[HSE06@PBE] In4Se3S (P3m1), neutral S on the Se site (S_Se) (site 2 of 3), cell size N_atoms = 32: calculated widest gap near the Fermi level = 1.077 eV, calculated gap between filled and empty levels = 1.077 eV